First-principles data

ordered Na0.5Li0.5MnTe2 in #6 | PBE | spin polarization near EF: 58.37 % | maximum local spin moment: 4.002 μB
diindium pentatelluride (In2Te5) in #87 | r²SCAN | wavenumber of the lowest-lying optical phonon at the Brillouin zone centre (negative if imaginary): 46.52 cm-1
CO6Si2 in #5, -1% uniaxial strain along [010] | SevenNet-l3i5 (machine-learned potential) | E_strained − E_unstrained: 0.394 meV per atom | longitudinal stress in uniaxial tension (+) or compression (−): -1.169 GPa
gallium nitride (GaN), -1% uniaxial strain along [1-100] | PET-OMat-S (machine-learned potential) | E_strained − E_unstrained: 1.120 meV per atom | longitudinal stress in uniaxial tension (+) or compression (−): -3.014 GPa
ordered Ga0.8Al0.2As in #160 | PBE+D3(BJ) | direction-averaged hole mass mh (harmonic mean): 0.090 m_e
silver selenide AgSe in #216 | r²SCAN | N(E) within ~0.2 eV of EF: 0.887 states/eV per atom | mean Fermi velocity ⟨vF⟩: 5.076 10⁵ m/s
tin zinc oxide Sn3ZnO4 in #25, -1.5% biaxial strain in the (001) plane | MACE-MPA-0+D3(BJ) (machine-learned potential) | V/N: 17.7 Å3/atom
yttrium iron silicide YFe2Si2 in #139 | PBEsol | crystal density: 5.891 g cm⁻³ | average nearest-neighbor distance: 2.402 Å | lattice constant a: 3.915 Å | unit cell dimension c: 9.445 Å | ⟨dNN⟩ (Fe site, 4-fold coordination): 2.242 Å [experiment: a = 3.907, c = 9.927 Å (ThCr2Si2 type)]